Ir₂RhAl₃ in Cmmm, under biaxial strain of +2% in the (001) plane | MACE-MPA-0 (machine-learned potential) (remark: without LO-TO splitting) | top zone-centre optical mode 311 cm^-1
Al₃GaPAsSb₂ in Amm2 | HISS | atomic volume 24.9 Å³/atom
Pd₂AuAgSn in P3m1 | PBEsol | c33 214.8 GPa | c44 19.49 GPa | unscreened plasma energy averaged over polarisation directions 6.259 eV | Drude plasma frequency for light polarized in the basal plane 6.613 eV | Drude ħω_p (c-axis component) 5.483 eV | ⟨ρλ⟩ (orientational average) 10.53 10⁻¹⁶ Ω m²
Pd₂Ga₂Ge in P3̄m1 | r2SCAN | phonon-limited in-plane resistivity ρab at 300 K 14.92 μΩ-cm | ρc (phonon-limited, 300 K) 35.97 μΩ-cm | total EPC strength λ 0.452 | electron mean free path λ (300 K) 8.332 nm
CaMg₃O₄ in Cmmm | PBEsol | Debye temperature derived from elastic moduli 816.5 K
SrGeF₆ in Fm3̄m | TM (remark: doubtful) | directional harmonic mean hole mass ⟨1/mh*⟩⁻¹ 6.312 m₀
CuSn₂ in C2/m | PBEsol | atomic volume 20.3 Å³/atom
W₂Al₃ in P4/m | r2SCAN | mass per unit volume 9.871 g/cm3 | mean distance to the closest neighbouring atom 2.614 Å | a-axis lattice constant 6.022 Å | lattice constant c 4.162 Å | mean distance between the tungsten site and the 12 closest atoms 2.784 Å
YAgZn₂ in Fm3̄m | PET-OMat-S (machine-learned potential) | atomic volume 18.8 Å³/atom
Ag2CdSiS3Te in Cm | r2SCAN | electron effective mass 0.19 m₀
HgAlPSe in R3m | PBEsol | frequency of the lowest Γ-point optical mode (negative values denote imaginary frequencies) 40.42 cm^-1 | orientation-averaged phonon thermal conductivity at 300 K 3.047 W/(m K) | lattice thermal conductivity κ⊥ (normal to c) at 300 K 3.609 W/(m K)
Al₂TaC₃ in P3̄m1, under biaxial strain of +1% in the (101̄0) plane | PBEsol | atomic volume 10.3 Å³/atom
YGeS in P4/nmm | HISS | atomic volume 20.7 Å³/atom
Ag₃NbS₄ in I4̄3m | PET-OMAD-S (machine-learned potential) (remark: without LO-TO splitting) | top zone-centre optical mode 383 cm^-1
ScAlSn in Cmcm | r2SCAN | total EPC strength λ 0.374 | electron mean free path λ (300 K) 8.035 nm
SrB2ZrS3O3 in P1 | r2SCAN | frequency of the lowest Γ-point optical mode (negative values denote imaginary frequencies) 83.79 cm^-1 | mean high-frequency relative permittivity 4.614 | directionally averaged long-wavelength refractive index 2.148